{"formula": "ScHfN2", "sg": "No. 166", "xc": "PBEsol", "DOS near E_F (about ±0.4 eV) [states/eV per atom]": 0.210}
{"formula": "Ge5Si2C", "sg": "Pm", "case": "neutral F interstitial, 32-atom cell", "xc": "HSE06", "DOS near E_F (about ±0.4 eV) [states/eV per atom]": 0.110}
{"formula": "Zr2Nb", "sg": "No. 129", "case": "neutral antisite Zr on the Nb sublattice, cell size N_atoms = 24", "xc": "SG4", "DOS near E_F (about ±0.4 eV) [states/eV per atom]": 1.497}
{"formula": "Ti6Cr2C3N5", "sg": "No. 1", "case": "neutral C vacancy defect (site 2 of 3), cell size N_atoms = 32", "xc": "r2SCAN", "DOS near E_F (about ±0.4 eV) [states/eV per atom]": 0.315, "degree of spin polarisation around E_F [%]": -8.04, "net magnetic moment of the simulation cell (spin only) [μ_B]": 8.773, "maximum site-projected spin moment [μ_B]": 2.366}
{"formula": "Ga3BN2P2", "sg": "No. 156", "xc": "PBEsol", "DOS near E_F (about ±0.4 eV) [states/eV per atom]": 0.071}
{"formula": "VNi5In", "sg": "No. 123", "case": "neutral antisite vanadium on the Ni sublattice (10-fold site), cell size N_atoms = 28", "xc": "PBEsol", "DOS near E_F (about ±0.4 eV) [states/eV per atom]": 0.747, "degree of spin polarisation around E_F [%]": 2.02, "net magnetic moment of the simulation cell (spin only) [μ_B]": 1.856, "maximum site-projected spin moment [μ_B]": 0.935}
{"formula": "YRh5SnP2", "sg": "No. 123", "case": "Sn-site Ga, 1-in-4 replacement", "xc": "HSE06", "DOS near E_F (about ±0.4 eV) [states/eV per atom]": 0.274}
{"formula": "Zr3C2S", "sg": "No. 194", "xc": "r2SCAN+SOC", "DOS near E_F (about ±0.4 eV) [states/eV per atom]": 0.207}
{"formula": "PtIn5", "sg": "Fmmm", "case": "Sn substituting for In (site 2 of 3), 1 in 20", "xc": "HISS", "DOS near E_F (about ±0.4 eV) [states/eV per atom]": 0.209}
{"formula": "UBi2", "sg": "P4/nmm", "case": "Mg substituting for Bi (5-fold site), 25% Mg", "xc": "PBEsol", "remark": "not the ground state", "DOS near E_F (about ±0.4 eV) [states/eV per atom]": 2.496, "degree of spin polarisation around E_F [%]": 80.40, "net magnetic moment of the simulation cell (spin only) [μ_B]": 5.933, "maximum site-projected spin moment [μ_B]": 2.533}
{"formula": "Zr6MnSi2", "sg": "No. 189", "case": "Si-site Bi, x_Bi = 25%", "xc": "r2SCAN+rVV10", "DOS near E_F (about ±0.4 eV) [states/eV per atom]": 1.003}
{"formula": "Hf4Co7Ge6", "sg": "No. 229", "case": "Co-site Ni (6-fold site), x_Ni = 7.14%", "xc": "r2SCAN", "DOS near E_F (about ±0.4 eV) [states/eV per atom]": 0.512}
{"formula": "ZrTi6Sb6", "sg": "No. 191", "case": "Ti-site Mg, 1-in-12 replacement", "xc": "HISS", "DOS near E_F (about ±0.4 eV) [states/eV per atom]": 0.316}
{"formula": "Cu11Sb3", "sg": "No. 6", "case": "neutral Sb vacancy defect (site 2 of 3), cell size N_atoms = 28", "xc": "HSE06", "DOS near E_F (about ±0.4 eV) [states/eV per atom]": 0.235}
{"formula": "RhPt2ZnO6", "sg": "No. 65", "case": "Pt-site Cu, 1-in-6 replacement", "xc": "r2SCAN", "DOS near E_F (about ±0.4 eV) [states/eV per atom]": 0.197, "degree of spin polarisation around E_F [%]": -36.07}
{"formula": "Y2Sc12Se15S", "sg": "No. 115", "xc": "AM05", "DOS near E_F (about ±0.4 eV) [states/eV per atom]": 0.454}